[PBEsol+DMFT] Rh2Sn3Pb (space group Fmm2): largest local d moment surviving at long times in the paramagnet = 0.044 μB, max. d-shell μ_inst = 1.156 μB, QP mass enhancement = 1.068
[PBEsol+DMFT] YRuIr (space group Imma), biaxial ε_∥ = -3%, (001) plane: largest local d moment surviving at long times in the paramagnet = 0.150 μB, max. d-shell μ_inst = 1.550 μB, QP mass enhancement = 1.115
[PBEsol+DMFT] LaRh2In3 (space group P6/mmm): largest local d moment surviving at long times in the paramagnet = 0.077 μB, max. d-shell μ_inst = 1.153 μB, QP mass enhancement = 1.068
[PBEsol+DMFT] VTiCN (space group R3m), at 7.5 GPa: largest local d moment surviving at long times in the paramagnet = 0.176 μB, max. d-shell μ_inst = 1.750 μB, QP mass enhancement = 1.238
[PBEsol+DMFT] Sr2Mn2OTe2F2 (space group I4/mmm), uniaxially strained by -1.5% along [110]: largest local d moment surviving at long times in the paramagnet = 4.784 μB, max. d-shell μ_inst = 4.807 μB
[PBEsol+DMFT] Ba2LaRuO6 (space group R-3) (remark: not the ground state): largest local d moment surviving at long times in the paramagnet = 2.388 μB, max. d-shell μ_inst = 2.700 μB
[PBEsol+DMFT] NbV2N (space group C2/m): largest local d moment surviving at long times in the paramagnet = 0.170 μB, max. d-shell μ_inst = 1.815 μB, QP mass enhancement = 1.271
[PBEsol+DMFT] Ca2VO4 (space group I4/mmm): largest local d moment surviving at long times in the paramagnet = 0.634 μB, max. d-shell μ_inst = 1.572 μB, QP mass enhancement = 2.000
[PBEsol+DMFT] Cr4Ru (space group I4/m), -2% biaxial strain in the (001) plane: largest local d moment surviving at long times in the paramagnet = 0.229 μB, max. d-shell μ_inst = 1.951 μB, QP mass enhancement = 1.272
[PBEsol+DMFT] TiGe2O6 (space group P-31m): largest local d moment surviving at long times in the paramagnet = 0.000 μB, max. d-shell μ_inst = 1.131 μB
[PBEsol+DMFT] Mo2Si (space group I4/mcm): largest local d moment surviving at long times in the paramagnet = 0.115 μB, max. d-shell μ_inst = 1.762 μB, QP mass enhancement = 1.117
[PBEsol+DMFT] CrPdFe4 (space group F-43m): largest local d moment surviving at long times in the paramagnet = 4.074 μB, max. d-shell μ_inst = 4.213 μB